DFT results

1. AgZrPO5 (C2/c): DFT (PBEsol) (remark: without LO-TO splitting) top optical phonon 1052 cm-1